Calculations on ordered Cs1.5Rb0.5AuSb in Pm, monoclinic with r2SCAN+rVV10 yield a cesium 5p occupation number per atom of 6.0, a band center ε_5p − E_VBM of occupied Cs states of -9.83 eV, a rubidium 4p occupation number per atom of 6.0, a band center ε_4p − E_VBM of occupied Rb states of -12.38 eV, a gold 5d occupation number per atom of 9.8 and a band center ε_5d − E_VBM of occupied Au states of -3.78 eV.
Calculations on C2H3ClCuN in Pnma with r2SCAN+rVV10 yield a copper 3d occupation number per atom of 9.8, a band center ε_3d − E_VBM of occupied Cu states of -0.83 eV, a carbon 2p occupation number per atom of 2.7, a band center ε_2p − E_VBM of occupied C states of -6.74 eV, a nitrogen 2p occupation number per atom of 3.7 and a band center ε_2p − E_VBM of occupied N states of -5.79 eV.
With r²SCAN, we obtain for Mn2TeSe2 in Immm, orthorhombic a manganese 3d occupation number per atom of 5.3, a Mn 3d-band center vs. EF (occupied states) of -3.54 eV, a tellurium 5s occupation number per atom of 1.9, a Te 5s-band center vs. EF (occupied states) of -11.05 eV, a tellurium 5p occupation number per atom of 4.6 and a Te 5p-band center vs. EF (occupied states) of -2.44 eV.
With r2SCAN+rVV10, we obtain for CsTl2AgCl4 in Cmcm, orthorhombic a cesium 5p occupation number per atom of 6.0, a band center ε_5p − E_VBM of occupied Cs states of -7.34 eV, a thallium 6s occupation number per atom of 1.9, a band center ε_6s − E_VBM of occupied Tl states of -3.40 eV, a thallium 6p occupation number per atom of 0.8 and a silver 4d occupation number per atom of 9.9.
With r²SCAN, we obtain for Nb4AuC2O in P-6m2, hexagonal a niobium 4d occupation number per atom of 3.7, a Nb 4d-band center vs. EF (occupied states) of -3.37 eV, a gold 5d occupation number per atom of 9.6, an Au 5d-band center vs. EF (occupied states) of -4.62 eV, a carbon 2p occupation number per atom of 3.2 and a C 2p-band center vs. EF (occupied states) of -4.96 eV.
With r2SCAN+rVV10, we obtain for Cs3AcBi2Se6 in C2/m, monoclinic an actinium 5f occupation number per atom of 0.5, a band center ε_5f − E_VBM of occupied Ac states of -2.62 eV, a selenium 4p occupation number per atom of 4.8 and a band center ε_4p − E_VBM of occupied Se states of -1.22 eV.
With r²SCAN, we obtain for BaPb2TeO6 in P21/c a barium 5p occupation number per atom of 5.9, a band center ε_5p − E_VBM of occupied Ba states of -11.05 eV, a lead 6s occupation number per atom of 1.8, a band center ε_6s − E_VBM of occupied Pb states of -5.63 eV, a lead 6p occupation number per atom of 1.0 and a band center ε_6p − E_VBM of occupied Pb states of -2.56 eV.
Calculations on CaLaAg in I4mm, tetragonal with r²SCAN yield a lanthanum 5d occupation number per atom of 2.5, a La 5d-band center vs. EF (occupied states) of -1.09 eV, a lanthanum 4f occupation number per atom of 0.1, a La 4f-band center vs. EF (occupied states) of -1.16 eV, a silver 4d occupation number per atom of 9.8 and an Ag 4d-band center vs. EF (occupied states) of -5.06 eV.
With r²SCAN, we obtain for IrSbSe in P21/c, monoclinic a selenium 4p occupation number per atom of 4.4 and a band center ε_4p − E_VBM of occupied Se states of -4.34 eV.
With r²SCAN, we obtain for Y2Co12Si7 in P-6 an yttrium 4d occupation number per atom of 2.3, an Y 4d-band center vs. EF (occupied states) of -3.05 eV, a cobalt 3d occupation number per atom of 8.0, a Co 3d-band center vs. EF (occupied states) of -1.97 eV, a silicon 3p occupation number per atom of 3.0 and a Si 3p-band center vs. EF (occupied states) of -4.01 eV.
Calculations on Hf2ZrRh4Si4 in Immm with r²SCAN yield a silicon 3p occupation number per atom of 2.9 and a Si 3p-band center vs. EF (occupied states) of -3.92 eV.
Calculations on MnNpCl5 in C2/c, monoclinic with r2SCAN+U yield a manganese 3d occupation number per atom of 5.2, a band center ε_3d − E_VBM of occupied Mn states of -3.85 eV, a neptunium 6d occupation number per atom of 1.6, a neptunium 5f occupation number per atom of 4.2, a band center ε_5f − E_VBM of occupied Np states of -0.39 eV and a chlorine 3p occupation number per atom of 5.5.
With r2SCAN+U, we obtain for Na2BaFeV2O8 in C2/m, monoclinic a barium 5p occupation number per atom of 5.9, a band center ε_5p − E_VBM of occupied Ba states of -12.35 eV, an iron 3d occupation number per atom of 6.1, a band center ε_3d − E_VBM of occupied Fe states of -3.77 eV, a vanadium 3d occupation number per atom of 3.0 and a band center ε_3d − E_VBM of occupied V states of -5.13 eV.
With r²SCAN, we obtain for YBi(BO3)2 in R-3, rhombohedral a boron 2p occupation number per atom of 1.0, a band center ε_2p − E_VBM of occupied B states of -4.77 eV, an oxygen 2p occupation number per atom of 4.9 and a band center ε_2p − E_VBM of occupied O states of -3.18 eV.
With r2SCAN+rVV10, we obtain for (H3O)2HfF6 in C2/c, monoclinic a fluorine 2p occupation number per atom of 5.6 and a band center ε_2p − E_VBM of occupied F states of -1.49 eV.
With r2SCAN+rVV10, we obtain for C16H8F4I2N2O2 in P-1, triclinic a nitrogen 2p occupation number per atom of 2.1, a band center ε_2p − E_VBM of occupied N states of -6.95 eV, an iodine 5p occupation number per atom of 4.8, a band center ε_5p − E_VBM of occupied I states of -2.25 eV, a fluorine 2p occupation number per atom of 5.2 and a band center ε_2p − E_VBM of occupied F states of -7.04 eV.
Calculations on LaSe2F in P-1, triclinic with r²SCAN yield a lanthanum 5d occupation number per atom of 1.3, a band center ε_5d − E_VBM of occupied La states of -3.44 eV, a lanthanum 4f occupation number per atom of 0.2, a band center ε_4f − E_VBM of occupied La states of -2.87 eV, a selenium 4p occupation number per atom of 4.3 and a band center ε_4p − E_VBM of occupied Se states of -2.27 eV.
Calculations on TiPd3Al2 in P4/mmm with r²SCAN yield a titanium 3d occupation number per atom of 2.8, a Ti 3d-band center vs. EF (occupied states) of -1.72 eV, a palladium 4d occupation number per atom of 9.3, a Pd 4d-band center vs. EF (occupied states) of -4.09 eV, an aluminum 3p occupation number per atom of 2.2 and an Al 3p-band center vs. EF (occupied states) of -4.31 eV.
Calculations on Y4As3 in R-3m, rhombohedral with r2SCAN+rVV10 yield an yttrium 4d occupation number per atom of 1.9, an arsenic 4s occupation number per atom of 1.5, an As 4s-band center vs. EF (occupied states) of -10.81 eV, an arsenic 4p occupation number per atom of 3.9 and an As 4p-band center vs. EF (occupied states) of -2.77 eV.
Calculations on LaNiSn3 in I4mm, tetragonal with r²SCAN yield a lanthanum 5d occupation number per atom of 2.2, a La 5d-band center vs. EF (occupied states) of -2.89 eV, a lanthanum 4f occupation number per atom of 0.2, a La 4f-band center vs. EF (occupied states) of -1.42 eV, a nickel 3d occupation number per atom of 8.9 and a Ni 3d-band center vs. EF (occupied states) of -2.35 eV.
With r²SCAN, we obtain for Zn4P6N12Se in I-43m, cubic a zinc 3d occupation number per atom of 10, a band center ε_3d − E_VBM of occupied Zn states of -4.98 eV, a phosphorus 3p occupation number per atom of 1.4, a band center ε_3p − E_VBM of occupied P states of -6.70 eV, a nitrogen 2p occupation number per atom of 4.5 and a band center ε_2p − E_VBM of occupied N states of -3.54 eV.
Calculations on Sc4SnC2Bi in P-6m2 with r²SCAN yield a scandium 3d occupation number per atom of 1.7, a tin 5s occupation number per atom of 1.5, a Sn 5s-band center vs. EF (occupied states) of -7.08 eV, a tin 5p occupation number per atom of 2.9, a Sn 5p-band center vs. EF (occupied states) of -2.31 eV and a carbon 2p occupation number per atom of 3.5.
Calculations on Sc2CuGa in Fm-3m, cubic with r²SCAN yield a gallium 4p occupation number per atom of 2.9 and a Ga 4p-band center vs. EF (occupied states) of -2.24 eV.
Calculations on RbLiUSe3 in Cmcm with r2SCAN+rVV10 yield a rubidium 4p occupation number per atom of 6.0, a band center ε_4p − E_VBM of occupied Rb states of -10.93 eV, a uranium 6d occupation number per atom of 2.4, a uranium 5f occupation number per atom of 2.9, a band center ε_5f − E_VBM of occupied U states of -0.66 eV and a selenium 4p occupation number per atom of 4.7.
Calculations on SrPd3As in P4/nmm with r²SCAN yield a palladium 4d occupation number per atom of 9.4, a Pd 4d-band center vs. EF (occupied states) of -2.75 eV, an arsenic 4s occupation number per atom of 1.6, an As 4s-band center vs. EF (occupied states) of -11.81 eV, an arsenic 4p occupation number per atom of 3.8 and an As 4p-band center vs. EF (occupied states) of -3.84 eV.
With r²SCAN, we obtain for Ni5SiSb in P4/mmm, tetragonal an antimony 5p occupation number per atom of 3.6 and a Sb 5p-band center vs. EF (occupied states) of -5.35 eV.
With r²SCAN, we obtain for Zn2Pt2O7 in Fd-3m, cubic a zinc 3d occupation number per atom of 9.9, a Zn 3d-band center vs. EF (occupied states) of -4.99 eV, a platinum 5d occupation number per atom of 7.3, a Pt 5d-band center vs. EF (occupied states) of -4.38 eV, an oxygen 2p occupation number per atom of 4.9 and an O 2p-band center vs. EF (occupied states) of -3.44 eV.
With r²SCAN, we obtain for AgAuSn in R-3m, rhombohedral a tin 5p occupation number per atom of 2.8 and a Sn 5p-band center vs. EF (occupied states) of -3.16 eV.
With r²SCAN, we obtain for YZnGa2 in Cmcm, orthorhombic a gallium 4p occupation number per atom of 2.5 and a Ga 4p-band center vs. EF (occupied states) of -3.25 eV.
Calculations on Fr2Pu3O8(TeO3)2 in P-1, triclinic with r2SCAN+U yield a tellurium 5p occupation number per atom of 1.9, a band center ε_5p − E_VBM of occupied Te states of -4.10 eV, an oxygen 2p occupation number per atom of 4.6 and a band center ε_2p − E_VBM of occupied O states of -2.65 eV.
With r2SCAN+U, we obtain for Cu3Mn(PO4)4 in Pm, monoclinic an oxygen 2p occupation number per atom of 5.0 and a band center ε_2p − E_VBM of occupied O states of -3.18 eV.
Calculations on MgB7 in Imma, orthorhombic with r²SCAN yield a boron 2p occupation number per atom of 2.5 and a band center ε_2p − E_VBM of occupied B states of -4.73 eV.